{"formula": "BeCdSSe", "sg": "P3m1", "xc": "PBEsol", "electron band mass [m₀]": 0.15}
{"formula": "ordered AlP0.8Sb0.2", "sg": "I-4", "xc": "HSE06", "remark": "doubtful", "electron band mass [m₀]": 0.31}
{"formula": "ordered MgS0.6Se0.4", "sg": "Immm", "xc": "HSE06", "remark": "doubtful", "electron band mass [m₀]": 0.31}
{"formula": "N2OZr2", "sg": "I4/mmm", "xc": "HISS", "remark": "doubtful", "electron band mass [m₀]": 0.37}
{"formula": "K4AgAuBr10", "sg": "P4mm", "xc": "LAK", "remark": "doubtful", "electron band mass [m₀]": 0.24}
{"formula": "Al2CuPSe2", "sg": "F222", "xc": "BEEF-vdW", "electron band mass [m₀]": 0.20}
{"formula": "Br6SnZr", "sg": "R-3", "xc": "HISS", "electron band mass [m₀]": 0.55}
{"formula": "ordered Cs0.5KNa0.5AuAs", "sg": "Pm", "xc": "PBEsol", "electron band mass [m₀]": 0.21}